First-principles data

compound	space group	system	method	formation energy E_f [eV]
stillwellite-type barium borophosphate	-	neutral oxygen-site vacancy, 6c site (0.14, 0.57, 0.3), under O-rich conditions	r²SCAN	4.65
MoAl5	P6322	neutral aluminum-site vacancy, 6g (0.66, 0, 0), aluminum-rich growth	r²SCAN	1.96
La5Ir2	C2/c	neutral La vacancy, site 8f at 0.22 0.06 0.33, La-rich	r²SCAN	1.82
calcium hexaborate	P21/c	neutral oxygen-site vacancy, in the oxygen-rich limit, 4e position at fractional coordinates 0.37, 0.64, 0.4	r²SCAN	5.77
AgCuAl2S4	I-42m	neutral Ag vacancy, Ag-rich	r²SCAN	0.44
KSb(PO4)2	R-3	neutral P vacancy, P-rich	r²SCAN	11.69
CaRhSn2	Cmcm	neutral rhodium-site vacancy, rhodium chemical potential at its upper limit	r²SCAN	1.82
Sr2InTaO6	C2/m	neutral oxygen-site vacancy, O-rich chemical potentials, position 8j, (x, y, z) = (0.04, 0.26, 0.3)	r²SCAN	5.23
CaB2O(OH)6·2H2O	P-1	neutral boron-site vacancy, Wyckoff position 2i (0.12, 0.82, 0.84), B-rich limit	r2SCAN+rVV10	8.41
Mg3NiO4	Pm-3m	neutral nickel-site vacancy, nickel chemical potential at its upper limit	r2SCAN+U	3.82
LaY7O12	C2/c	neutral oxygen-site vacancy, at (0.13, 0.36, 0.03), Wyckoff 8f, μ_O at the O-rich limit	r²SCAN	6.93
La2Mo2O7	Pnnm	neutral La vacancy, La-rich	r2SCAN+U	7.83